DFT results

The reaction O-H* + Ru(EtCp)2 → O-Ru(EtCp)* + EtCpH (Ru(EtCp)2 = bis(ethylcyclopentadienyl)ruthenium) on Mo native oxide, modeled as a-MoO3 with 4.1 OH/nm² (1.46 nm² cell, gas at 10 Pa) was studied in transition-state theory on r²SCAN+rVV10 (remark: this method missed its lab check on sticking probabilities; an electron probably moves on adsorption; its electronic state is in doubt; one patch of a glass that a learned potential made; the adsorbed molecule is an ion), where its Arrhenius activation energy of the reaction from the adsorbed state (250 °C) equals 1.35 eV, its log10 of the prefactor of the reaction from the adsorbed state in s⁻¹ (250 °C) equals 11.7 and its log10 of the rate constant of the reaction from the adsorbed state in s⁻¹ (250 °C) equals -1.3. Within PBEsol (partly with r²SCAN force constants) + T-matrix and Boltzmann transport, Pd on In's site in bixbyite In2O3 (Ia-3) (S6-symmetric In site, charge +1, no free-carrier scattering, 1e20 defects/cm³, 300 K, relaxation-time approximation) (remark: the same calculation in r2SCAN missed its lab check on dopants that give free carriers; the defect's scattering is probably a little low) is found to have a phonon frequency (below which 50% of the heat is carried) of 1.5 THz and a phonon mean free path (below which 50% of the heat is carried) of 120 nm. Within r²SCAN+rVV10, the reaction AcOH → C2H3O2* + H* (by C-H scission; AcOH = acetic acid) on bare Ru(0001) (1.01 nm² cell) (remark: not checked against measurements) is found to have a reaction energy (from the separated reactants to the adsorbed products, with the surface annealed) of -1.68 eV. Tris(dimethylamino)(methyl)silane adsorbed on bare tungsten(110) (1.13 nm² cell) was studied in rev-vdW-DF2//r²SCAN+rVV10 (remark: this method missed its lab check on desorption), where its molecular adsorption energy (negative if bound) equals -1.60 eV.